Computed values

compound & symmetry & system & theory & remark & result \\
\hline
intermetallic Ca3LaPt8 & P1, triclinic & neutral calcium vacancy (next to 3 Ca, 1 La and 12 Pt), 36-atom supercell & r²SCAN+SOC & - & density of states within about 0.4 eV of the Fermi level 0.553 states/eV per atom \\
intermetallic TiNbPdZn & P4mm, tetragonal & - & BEEF-vdW & - & density of states within about 0.4 eV of the Fermi level 0.833 states/eV per atom \\
LaVN2 & P31 & P substituting for N, 1 in 18 & HSE06 & - & density of states within about 0.4 eV of the Fermi level 0.444 states/eV per atom \\
intermetallic Sr2CuAu3Sn4 & P1, triclinic & - & r2SCAN & - & density of states within about 0.4 eV of the Fermi level 0.367 states/eV per atom; energy of mixing from SrCu2Sn2 and SrAu2Sn2 in the C2/m structure -0.066 meV/atom \\
intermetallic Rh7Co & Fm-3m, cubic & iron replacing cobalt, 1 out of 4 & r2SCAN & not the ground state & density of states within about 0.4 eV of the Fermi level 1.103 states/eV per atom; spin polarisation near the Fermi level -3.62 %; net spin moment of the cell 17.23 μB; largest spin moment on one atom 3.523 μB \\
AuGa2Se4 (gold gallium selenide) & P-42m, tetragonal & germanium replacing gallium, 1 out of 8 & PBEsol & - & density of states within about 0.4 eV of the Fermi level 0.413 states/eV per atom \\
Heusler VRu2Ga & - & iron replacing ruthenium, 1 out of 16 & LDA & - & density of states within about 0.4 eV of the Fermi level 0.373 states/eV per atom \\
V3B2 (vanadium boride) & P4/mbm, tetragonal & nickel replacing vanadium (12-fold site), dopant: Ni, 8.33% & PBEsol & - & density of states within about 0.4 eV of the Fermi level 0.505 states/eV per atom \\
intermetallic Ru7Rh5 & P-6m2, hexagonal & - & LDA & - & density of states within about 0.4 eV of the Fermi level 1.029 states/eV per atom \\
intermetallic La8Ag6CuAu & I4/mmm, tetragonal & - & SOGGA & - & density of states within about 0.4 eV of the Fermi level 1.074 states/eV per atom \\
RhPt2CuAl8 & P422 & Ga substituting for Al, 1 in 16 & PBEsol & - & density of states within about 0.4 eV of the Fermi level 0.406 states/eV per atom \\
B20 PtAl & - & nickel replacing platinum, 1 out of 32 & N12 & doubtful & density of states within about 0.4 eV of the Fermi level 0.205 states/eV per atom \\
CaCu2Sb2O4Se2 & C2/m & - & r²SCAN+D3(BJ) & - & density of states within about 0.4 eV of the Fermi level 0.343 states/eV per atom \\
RbO8 (rubidium oxide) & C2/m, monoclinic & - & PBEsol & doubtful: the average over energy may be far from the value at the Fermi level itself, and can even change the other way & density of states within about 0.4 eV of the Fermi level 0.420 states/eV per atom \\
Nb2W2CN3 & P3m1, trigonal & titanium replacing niobium (site 1 of 4), dopant: Ti, 25% & M11-L & - & density of states within about 0.4 eV of the Fermi level 0.237 states/eV per atom \\
MgV2O4 (magnesium vanadium oxide) & I41/amd, tetragonal & lead replacing vanadium, 1 out of 8 & r2SCAN & - & density of states within about 0.4 eV of the Fermi level 0.336 states/eV per atom; spin polarisation near the Fermi level 10.61 %; net spin moment of the cell 1.045 μB; largest spin moment on one atom 1.581 μB \\